Simulation summary

Task: estimate the r2SCAN+rVV10 result for a t-ZrO2 (101) slab in vacuum (P42/nmc, 5 cation layers) (indices for (a, b, c) = (3.6, 3.6, 5.2) Å, substitutional NH on O sites, 4 per 45 Å² on each side) (remark: not checked against measurements; sensitive to the arrangement of H).
Answer: mean bond length of O bound to 4 cations (at the face with the higher vacuum level) 2.20 Å and mean Bader charge of O bound to 4 cations (at the face with the higher vacuum level) -1.36 e